Calculated properties

Within WC, Ni4AgAuSn2 (R3m) is found to have an electronic density of states near the Fermi level (within about 0.2 eV) of 0.580 states/eV per atom.
face-centered cubic Ni was studied in DFT (PBE), where its electronic density of states near the Fermi level (within about 0.2 eV) equals 1.548 states/eV per atom, its Fermi-surface average of vF equals 3.024 10⁵ m/s, its degree of spin polarisation around EF equals -78.38 % and its highest spin moment of any atom equals 0.643 μB. In experiments on Ni (Fm-3m), the ordered moment is 0.6 μB (fcc, for Ni, 0 K, neutron diffraction).
A sheet of SnZrSe2Te2 was studied in MS2, where its electronic density of states near the Fermi level (within about 0.2 eV) equals 0.261 states/eV per atom.
Within DFT (r2SCAN), VNb2TaC4 (vanadium niobium tantalum carbide) (R3m) (+1.5% [0001] uniaxial strain) is found to have an electronic density of states near the Fermi level (within about 0.2 eV) of 0.391 states/eV per atom.
RuSbBr6 (P-31m) was studied in DFT-LDA (remark: doubtful: the smearing may have much effect on the result), where its electronic density of states near the Fermi level (within about 0.2 eV) equals 0.868 states/eV per atom, its degree of spin polarisation around EF equals -33.22 % and its highest spin moment of any atom equals 0.278 μB.
Within rev-vdW-DF2, PtGeSb2Te5 (P3m1) ((0001) plane strained biaxially by -0.75%) is found to have an electronic density of states near the Fermi level (within about 0.2 eV) of 0.593 states/eV per atom, a ΔE vs. the undeformed cell of 0.591 meV per atom and an average in-plane stress (tensile positive) of -0.488 GPa.
Within WC, V2Se5 (vanadium selenide) (I4/mmm) (at 3 gigapascals) is found to have an electronic density of states near the Fermi level (within about 0.2 eV) of 0.691 states/eV per atom.
Within DFT (PBEsol), Hf2TiTaSi4 (hafnium titanium tantalum silicide) (Pmmm) (at 12 gigapascals) is found to have an electronic density of states near the Fermi level (within about 0.2 eV) of 0.482 states/eV per atom.
BaPbH6 (barium lead hydride) (R-3m) (at 8 gigapascals) was studied in DFT (PBEsol) (remark: doubtful), where its electronic density of states near the Fermi level (within about 0.2 eV) equals 0.018 states/eV per atom.
Within DFT (PBEsol), La2CoO4 (lanthanum cobalt oxide) (I4/mmm) ((001) plane strained biaxially by +1.2%) is found to have an electronic density of states near the Fermi level (within about 0.2 eV) of 0.405 states/eV per atom, a degree of spin polarisation around EF of -63.48 %, a highest spin moment of any atom of 1.425 μB, a ΔE vs. the undeformed cell of 2.835 meV per atom and an average in-plane stress (tensile positive) of 2.937 GPa. As measured, unstrained La2CoO4 (Cmce) has an ordered moment of 2.9 μB (for Co).
HgSiN2 (R-3m) (at 2.5 GPa) was studied in r2SCAN+rVV10 (remark: doubtful), where its electronic density of states near the Fermi level (within about 0.2 eV) equals 0.068 states/eV per atom.
Within DFT (PBE), V3Pt intermetallic (Pm-3n) (with the lattice vectors of Ti3Pt) is found to have an electronic density of states near the Fermi level (within about 0.2 eV) of 1.615 states/eV per atom and a highest spin moment of any atom of 0.000 μB.
MoNi2Sn intermetallic (Fm-3m) was studied in DFT (PBEsol), where its electronic density of states near the Fermi level (within about 0.2 eV) equals 1.102 states/eV per atom, its Fermi-surface average of vF equals 2.287 10⁵ m/s, its degree of spin polarisation around EF equals 33.92 % and its highest spin moment of any atom equals 0.746 μB.
Within DFT (PBE), Ag3Cu3Sn2 intermetallic (Pmm2) is found to have an electronic density of states near the Fermi level (within about 0.2 eV) of 0.286 states/eV per atom.
TiTaNbRu3 intermetallic (Amm2) ((010) plane strained biaxially by -2.4%) was studied in DFT (r2SCAN), where its electronic density of states near the Fermi level (within about 0.2 eV) equals 0.780 states/eV per atom, its ΔE vs. the undeformed cell equals 22.11 meV per atom and its average in-plane stress (tensile positive) equals -9.275 GPa.
Within WC, BaCaMn2Bi4 intermetallic (P4mm) (remark: not the ground state; doubtful) is found to have an electronic density of states near the Fermi level (within about 0.2 eV) of 0.652 states/eV per atom.
Cd2AsI (P-6m2) (at 0.5 gigapascals) was studied in DFT (PBEsol), where its electronic density of states near the Fermi level (within about 0.2 eV) equals 0.248 states/eV per atom and its Fermi-surface average of vF equals 5.253 10⁵ m/s.
LaZn (Pm-3m) was studied in DFT (PBEsol), where its electronic density of states near the Fermi level (within about 0.2 eV) equals 0.994 states/eV per atom, its Fermi-surface average of vF equals 4.451 10⁵ m/s, its direction-averaged Drude plasma frequency equals 5.116 eV and its orientation-averaged ρλ product equals 10.69 10⁻¹⁶ Ω m².
Within vdW-DF-cx, SbTaP2Cl2 (P-6m2) is found to have an electronic density of states near the Fermi level (within about 0.2 eV) of 0.613 states/eV per atom.
Fe3Ni (Fm-3m) was studied in DFT (PBEsol), where its electronic density of states near the Fermi level (within about 0.2 eV) equals 1.201 states/eV per atom, its Fermi-surface average of vF equals 2.048 10⁵ m/s, its degree of spin polarisation around EF equals -63.10 % and its highest spin moment of any atom equals 2.633 μB.
Within DFT (PBE), β′-ZnAg is found to have an electronic density of states near the Fermi level (within about 0.2 eV) of 0.250 states/eV per atom.
NaLiO4 (sodium lithium oxide) (P2/m) was studied in DFT (r2SCAN) (remark: doubtful: the average over energy may be far from the value at the Fermi level itself, and can even change the other way), where its electronic density of states near the Fermi level (within about 0.2 eV) equals 0.857 states/eV per atom.
Within DFT (PBEsol), a two-dimensional crystal of ZrSnSe4 (zirconium tin selenide) (uniaxial Δa/a0 = +1%, with a the shortest lattice vector) is found to have an electronic density of states near the Fermi level (within about 0.2 eV) of 0.207 states/eV per atom, a ΔE vs. the undeformed cell of 0.568 meV per atom and a 2D uniaxial stress σ (positive in tension) of 0.415 N/m.
InGaNSb (Pmc21) (-1% [001] uniaxial strain) was studied in DFT (r2SCAN), where its electronic density of states near the Fermi level (within about 0.2 eV) equals 0.096 states/eV per atom, its ΔE vs. the undeformed cell equals 0.858 meV per atom and its axial stress under uniaxial loading (tensile positive) equals -1.272 GPa.